Simulation summary

| Compound | Space group | System | Method | Remark | Result |
|---|---|---|---|---|---|
| BaSrHfZrO6 | P4/nmm, #129 | +4.5% shear strain between [001] and [110] | PBEsol | - | strain energy 7.399 meV atom⁻¹; shearing stress (τ) 3.715 GPa |
| Ba4PbSn5O15 | P4/mmm, #123 | -2% biaxial strain in the (001) plane | PET-OMAD-S (machine-learned potential) | - | strain energy 11.62 meV atom⁻¹; mean in-plane normal stress in the tension-positive convention -6.965 GPa |
| CsRb3H4 | Pm-3m, #221 | +0.75% uniaxial strain along [110] | PBE | - | strain energy -0.039 meV atom⁻¹; uniaxial stress (+ tensile, − compressive) 0.139 GPa |
| SnGe2SiO8 | P-1, #2 | -1% biaxial strain in the (001) plane | PBEsol | - | strain energy 2.507 meV atom⁻¹; mean in-plane normal stress in the tension-positive convention -4.239 GPa |
| spinel CdIn2O4 | - | -1% biaxial strain in the (110) plane | CHGNet 0.3.0 (machine-learned potential) | - | strain energy 1.337 meV atom⁻¹; mean in-plane normal stress in the tension-positive convention -1.472 GPa |
| Zn3SSe2 | Cmc2_1, #36 | -3% biaxial strain in the (100) plane | Stillinger-Weber (force field) | - | strain energy 16.36 meV atom⁻¹; mean in-plane normal stress in the tension-positive convention -4.176 GPa |
| GeTi3O8 | P312, #149 | -4.5% uniaxial strain along [0001], other dimensions held | rigid-ion Morse (force field) | doubtful | strain energy 20.96 meV atom⁻¹; uniaxial stress (+ tensile, − compressive) -6.486 GPa |
| SbPO5 | C2/c | +1.2% shear strain between [010] and [100] | PET-OMAD-S (machine-learned potential) | - | strain energy 0.277 meV atom⁻¹; shearing stress (τ) 0.581 GPa |
| CdI2 | - | 2D form, -1.5% biaxial strain in its plane | PBEsol | - | strain energy 3.141 meV atom⁻¹; mean in-plane 2D stress (positive = tensile) -0.587 N/m |
| CSi2 | P-3m1, #164 | +0.75% uniaxial strain along [11-20] | MACE-MPA-0 (machine-learned potential) | - | strain energy 0.306 meV atom⁻¹; uniaxial stress (+ tensile, − compressive) 0.934 GPa |
| Pb3S2Se | P-3m1 | -2% biaxial strain in the (0001) plane | WC | - | strain energy 5.466 meV atom⁻¹; mean in-plane normal stress in the tension-positive convention -1.666 GPa |
| Mg3Se2Te | P3m1 | -1.5% biaxial strain in the (0001) plane | WC | - | strain energy 2.853 meV atom⁻¹; mean in-plane normal stress in the tension-positive convention -1.068 GPa |
| TiV2NbO8 | Cmmm | +2.4% biaxial strain in the (100) plane, other dimensions held | MACE-MPA-0 (machine-learned potential) | - | strain energy 17.57 meV atom⁻¹; mean in-plane normal stress in the tension-positive convention 10.02 GPa |
| Ni2InSn | Fm-3m, #225 | -1% biaxial strain in the (001) plane | PET-OMat-S (machine-learned potential) | - | strain energy 0.841 meV atom⁻¹; mean in-plane normal stress in the tension-positive convention -0.865 GPa |
| InB2N3 | Cmc2_1, #36 | +1.5% biaxial strain in the (100) plane | PBE | - | strain energy 7.770 meV atom⁻¹; mean in-plane normal stress in the tension-positive convention 9.405 GPa |
| MgTiGeO5 | Amm2, #38 | +4.5% biaxial strain in the (100) plane, other dimensions held | PET-OMat-S (machine-learned potential) | - | strain energy 49.92 meV atom⁻¹; mean in-plane normal stress in the tension-positive convention 13.88 GPa |
| Ga3AsSb2 | I-4m2, #119 | -3% biaxial strain in the (001) plane | PBEsol | doubtful | strain energy 15.13 meV atom⁻¹ |
| ilmenite TiFeO3 | - | +3% biaxial strain in the (0001) plane | PET-OMat-S (machine-learned potential) | - | strain energy 19.34 meV atom⁻¹; mean in-plane normal stress in the tension-positive convention 9.311 GPa |
| Li4Cl3Br | Cmmm, #65 | -1% uniaxial strain along [100] | PET-OMAD-S (machine-learned potential) | - | strain energy 0.298 meV atom⁻¹; uniaxial stress (+ tensile, − compressive) -0.559 GPa |
| cubic CsPbF3 | Pm-3m | +0.75% biaxial strain in the (001) plane | PBE+D3 | - | strain energy 0.773 meV atom⁻¹; mean in-plane normal stress in the tension-positive convention 0.699 GPa |
| NiPt | R-3m, #166 | +1.2% uniaxial strain along [0001] | MEAM (force field) | - | strain energy 1.278 meV atom⁻¹; uniaxial stress (+ tensile, − compressive) 2.582 GPa |
| Bi5SbSe4Te5 | Cm | +1.2% biaxial strain in the (001) plane | PBE+D3(BJ) | - | strain energy 1.889 meV atom⁻¹; mean in-plane normal stress in the tension-positive convention 0.815 GPa |
| Cd4PTe2Br | Pmm2, #25 | +2.4% uniaxial strain along [100], other dimensions held | PET-OMat-S+D3(BJ) (machine-learned potential) | - | strain energy 3.473 meV atom⁻¹; uniaxial stress (+ tensile, − compressive) 1.422 GPa |
| ZrTaGe2 | Pmm2, #25 | -1.6% uniaxial strain along [010] | PET-OMAD-S (machine-learned potential) | - | strain energy 0.025 meV atom⁻¹; uniaxial stress (+ tensile, − compressive) -0.762 GPa |
| Cd3Hg2S2Te3 | Cm, #8 | -3% biaxial strain in the (001) plane | PBE+D3(BJ) | - | strain energy 7.308 meV atom⁻¹; mean in-plane normal stress in the tension-positive convention -1.331 GPa |
| hexagonal Laves phase NbFe2 | - | -1.5% biaxial strain in the (0001) plane | MEAM (force field) | - | strain energy 5.098 meV atom⁻¹; mean in-plane normal stress in the tension-positive convention -4.123 GPa |
| tetragonal BaTiO3 | P4mm, #99 | -0.5% uniaxial strain along [100] | rigid-ion Morse (force field) | doubtful | strain energy 0.135 meV atom⁻¹; uniaxial stress (+ tensile, − compressive) -0.667 GPa |
| tetragonal Cu2HgI4 | - | -2.4% biaxial strain in the (100) plane | MACE-MPA-0 (machine-learned potential) | - | strain energy 2.563 meV atom⁻¹; mean in-plane normal stress in the tension-positive convention -0.495 GPa |
| ZrTi3Mo4Si8 | C2, #5 | -1.5% uniaxial strain along [100] | MACE-MPA-0 (machine-learned potential) | doubtful: it relaxed to a cell whose proportions differ from the given one's by over 8% | strain energy 0.753 meV atom⁻¹; uniaxial stress (+ tensile, − compressive) -1.000 GPa |
| InNbO2Te2 | P2_1, #4 | -2% uniaxial strain along [001] | PET-OMat-S (machine-learned potential) | - | strain energy 1.453 meV atom⁻¹; uniaxial stress (+ tensile, − compressive) -1.013 GPa |
| Pb8SeTe7 | C2/m | -0.8% uniaxial strain along [010] | GFN1-xTB (tight binding) | - | strain energy 0.300 meV atom⁻¹; uniaxial stress (+ tensile, − compressive) -0.368 GPa |
| Ti8N5 | P-4m2, #115 | -1.5% biaxial strain in the (100) plane | GFN1-xTB (tight binding) | - | strain energy 3.090 meV atom⁻¹; mean in-plane normal stress in the tension-positive convention -3.367 GPa |